DFT results

r²SCAN predicts that CsLuNb6Cl18 [No. 163] has a mean electron effective mass of 9.10 electron masses.
r²SCAN predicts that Tl2Cr3O12 [No. 60] has a mean electron effective mass of 2.70 electron masses.
r²SCAN+rVV10 gives Fr2PdBr5 [No. 123] a mean electron effective mass of 0.13 electron masses.
r²SCAN gives RbFeHfS3 [No. 2] a mean electron effective mass of 1.50 electron masses.
r²SCAN gives Bi3TiNbO9 [P21] a mean electron effective mass of 1.40 electron masses.
r²SCAN predicts that LuBiO4 [No. 13] has a mean electron effective mass of 0.33 electron masses.
r²SCAN+rVV10 gives Rb2ZrSeS2 [Cmcm] a mean electron effective mass of 0.81 electron masses.
r²SCAN+U+rVV10 predicts that InVF3 [No. 12] has a mean electron effective mass of 0.84 electron masses.
r²SCAN+rVV10 gives arsenious oxide [No. 86] a mean electron effective mass of 1.10 electron masses.
r²SCAN+U gives Mg2Cr3O8 [No. 186] a mean electron effective mass of 4.80 electron masses.
r²SCAN+rVV10 predicts that Tl2NbBr6 [P21/c] has a mean electron effective mass of 1.60 electron masses.
r²SCAN gives RbAcNb2O7 [No. 123] a mean electron effective mass of 0.58 electron masses.
r²SCAN+rVV10 gives Tl2TiI2Br4 [No. 139] a mean electron effective mass of 2.10 electron masses.
r²SCAN predicts that TlZnRhF6 [No. 74] has a mean electron effective mass of 2.90 electron masses.
r²SCAN+rVV10 gives KTlPaCl6 [No. 163] a mean electron effective mass of 28.00 electron masses.
r²SCAN+rVV10 predicts that BaYAgTe2Se [C2/m] has a mean electron effective mass of 0.65 electron masses.